HSE gives a pair made of F incorporated on the O sublattice and F incorporated on the O sublattice in sapphire (aluminium oxide) (charge +1, spin 1/2, about C2 symmetry, nucleus: O with 4 Al at 1.86 to 1.99 Å, 1.99 Å from the atom with the most spin) (remark: this charge is never the stable one) a smallest-magnitude principal value of the ¹⁷O hyperfine tensor of -154 MHz, a ¹⁷O A-tensor eigenvalue of intermediate magnitude of -155 MHz, an oxygen-17 hyperfine interaction tensor eigenvalue farthest from zero of -194 MHz and a core-polarization contribution to the ¹⁷O isotropic hyperfine coupling constant of 7.84 MHz.
r2SCAN+rVV10 gives the reaction O-SiCl3* + H2 → O-SiHCl2* + HCl (co-reactant's ligand exchange; following O-H* + SiCl4 → O-SiCl3* + HCl; the grafted Si is bonded to one O of the surface) on hydroxylated α-cristobalite SiO2(101) (single silanols, 4.9 OH/nm²) (1.63 nm² cell) (remark: not checked against measurements) a reactant Ead (negative for exothermic adsorption) of -0.07 eV, a reaction energy after byproduct desorption, relative to the separated reactants of 0.95 eV, an overall reaction energy at the most favourable site found (isolated reactants → isolated products) of 0.87 eV, an energy of the adsorbed products relative to the separated reactants, prior to desorption of 0.71 eV and a gaseous product desorption energy of 0.25 eV.
HSE gives Ga on Si's site near the interface of SiO2 on the polar faces of GaN (2.0 Å into the amorphous SiO2 from interface 2, the N face, (000-1), of GaN against SiO2, at a site bonded to 1 N + 3 O) (remark: one site in one model; involves a charge at which the stack's own anions bond to each other; this method missed its lab check) a thermodynamic charge-state transition energy (+1/0) from the valence band top of GaN of 0.44 eV, an Ec − E(+1/0), GaN of 2.77 eV, a thermodynamic charge-state transition energy (+1/0) measured from the valence band top of amorphous SiO2 of 1.48 eV and an Ec − E(+1/0), amorphous SiO2 of 5.99 eV.
r2SCAN on r2SCAN+rVV10 geometries gives a surface Hf atom (bonded to 3 O, 4 F and H; 2.1 Å below the adsorbate-free surface's top heavy atom) beside intact adsorbed SiH2(NHtBu)2 on F-terminated m-HfO2(-111) (18.3 F nm⁻²) (coverage 0.76 per nm²) (remark: the surface is metastable, as it has a lower form; a bond of the surface opens; less sure, as electrons probably drifted into a level that the hole pulls down) a Bader charge on core-ionised Hf, counting the hole's positive charge of 2.73 e.
B2GP-PLYP-D3(BJ)//ωB97X-D3(BJ) predicts that the gas-phase ion-pair formation e⁻ + TeCl(OtBu) → TeCl⁻ + OtBu⁺ (rearranged) + e⁻ (remark: not checked against measurements) has a thermochemical threshold Eth(0 K) of 5.93 eV.
r2SCAN+rVV10 gives Cl-covered Co(0001) at a coverage of 14.3 Cl atoms/nm², starting from the clean surface (0.63 nm² cell) (remark: a rebuilt layer, which a real surface needn't reach) a number of cleaved back bonds in the supercell of 9.
HISS predicts that a pair made of a substitutional Ga atom and a substitutional Se atom in diamond cubic silicon (net spin 0 μB at charge +1 and 1 μB at charge 0) (remark: such barriers missed their lab check, and real ones can be far lower) has an activation barrier for capture of an electron at charge +1, Marcus model of 0.12 eV.
RPBE on r2SCAN geometries predicts that La impurity in diniobium nitride (Nb2N) (space group P-31m) (rich limits set by the pure elements or spontaneous vacancies, ignoring other compounds) (remark: the same calculation in r2SCAN missed its lab check) has a Nb-rich equilibrium activation enthalpy of diffusion via V_Nb, with its most stable site as the zero of energy of 5.34 eV and an equilibrium Ea for Nb-vacancy-assisted diffusion from the ground-state site, N-rich of 4.13 eV.